Computed values

crystal & symmetry & method & remark & mixing enthalpy with respect to Cmc21 Ti2N2O and Cmc21 Ge2N2O [meV/atom] \\
\hline
TiGeN2O & No. 9 & AM05 & doubtful: it includes the strain energy of another functional's geometry & 29.62 \\